Calculated properties

HSE12s gives Ag substituting for Cd in CdGeN2 (space group I-42d) (10% Ag) a calculated E_LUMO − E_HOMO of 1.191 eV, a total magnetic moment per cell of 1 Bohr magnetons and a maximum site-projected spin moment of 0.336 Bohr magnetons.
r²SCAN gives neutral v_O (next to 1 Sc and 1 Ta) in trigonal K3O9ScTa2 (space group P-3m1, #164) (30-atom cell, chemical potentials of the pure elements) a formation energy E_f of -0.5 eV.
r²SCAN predicts that neutral v_K (site 1 of 2) in rhombohedral Br6K2RbSb (space group R3, #146) (40-site supercell) has a total magnetic moment per cell of 1 Bohr magnetons and a maximum site-projected spin moment of 0.050 Bohr magnetons.
r²SCAN gives orthorhombic AlTi4V (space group Amm2, #38) (remark: doubtful: the cell and its end members may not have kept one structure) a ΔE_mix vs. Cmmm V5Al and Cmmm Ti5Al of 40.39 meV atom⁻¹.
PBEsol gives monoclinic Cu2Pd2Sn (space group C2/m, #12) a lowest ω_opt(Γ) (< 0 if imaginary) of 99.81 cm⁻¹.
mBEEF predicts that neutral v_Se (site 3 of 4) in trigonal CrSe4Te2W2 (space group P3m1, #156) (36-atom cell, chemical potentials of the pure elements) (remark: doubtful: it includes the strain energy of another functional's geometry) has a formation energy E_f of 2.3 eV.
PBEsol+DMFT predicts that tetragonal GeTiY (space group I4/mmm, #139) has a calculated energy gap of 0.0 eV.
HSE06 gives Ag_Mg in tetragonal Ga3MgY4 (space group P4/mmm, #123) (1-in-4 replacement) a substitution energy E_sub of -0.5 eV.
HSE06 predicts that neutral v_Ti in tetragonal Al6MoTi (space group P4/mmm, #123) (32-site supercell) has a near-Fermi-level density of states (DOS, window half-width ≈ 0.4 eV) of 0.247 states/eV per atom.
AM05 predicts that neutral v_Ta in orthorhombic GaO4Ta (space group Pnc2, #30) (24-atom cell, chemical potentials of the pure elements) (remark: doubtful: it includes the strain energy of another functional's geometry) has a formation energy E_f of 17.6 eV.
rev-vdW-DF2 predicts that Y_Hf in trigonal HfTe6TiZr (space group P3m1, #156) (1-in-4 replacement) has a near-Fermi-level density of states (DOS, window half-width ≈ 0.4 eV) of 0.371 states/eV per atom.
TASK predicts that monoclinic C5MoTiZr3 (space group Cm, #8) has a near-Fermi-level density of states (DOS, window half-width ≈ 0.4 eV) of 0.200 states/eV per atom.
HSE06 predicts that the (001) surface of Pt4Sn (space group Imma) (22.0 Å film) has a near-Fermi-level density of states (DOS, window half-width ≈ 0.2 eV) of 0.548 states/eV per atom.
r²SCAN gives Bi_V in hexagonal S4V3 (space group P6_3/m, #176) (1-in-12 replacement) a substitution energy E_sub of 4.7 eV.
HSE12s predicts that W_Sc in rhombohedral ClHSc (space group R-3m, #166) (1-in-8 replacement) has a near-Fermi-level density of states (DOS, window half-width ≈ 0.4 eV) of 0.217 states/eV per atom.
PBEsol gives Pd_Ag in tetragonal AgInZr2 (space group P4/mmm, #123) (1-in-8 replacement) a substitution energy E_sub of -1.1 eV.
r²SCAN gives a (101) film of BaRu2As2 (about 8 Å thick (on the ordered crystal's own axes), with P for the outermost As) a near-Fermi-level density of states (DOS, window half-width ≈ 0.2 eV) of 0.732 states/eV per atom.
HSE06 gives tetragonal AuTa3(110) surface (space group P4/mmm, #123) (4.8 Å thick film) (remark: doubtful: it includes the strain energy of another functional's geometry) a surface energy γ of 2.2 J/m^2.
r2SCAN+SOC gives the (11-20) surface of Ta2VC2 (space group R-3m) (9.2 Å film) a workfunction of 3.6 eV.
r²SCAN predicts that rhombohedral CY3(11-20) surface (space group R-3m, #166) (7.1 Å thick film) has a workfunction of 2.8 eV.
HSE06 predicts that α-PbO2-type F2Mg(010) surface (11.1 Å thick film) has a calculated energy gap of 8.6 eV. Experiment gives bulk F2Mg (P42/mnm) an optical gap of 11.8 eV (single crystal).
HSE06+D3 gives a 2D sheet of tetragonal BrIO2Y2 (space group P4mm, #99) (number of layers: 2) a calculated energy gap of 4.5 eV.
HSE06 predicts that hexagonal InPd2Sr (space group P6_3/mmc, #194) has a near-Fermi-level density of states (DOS, window half-width ≈ 0.4 eV) of 0.392 states/eV per atom.
r²SCAN gives Zn_Al in antiperovskite AlCY3 (1-in-8 replacement) a unit cell dimension a of 4.888 angstrom, an average nearest-neighbor distance at the 12-coordinate dopant site of 3.455 angstrom and a relative change in mean atomic volume of -0.001 %.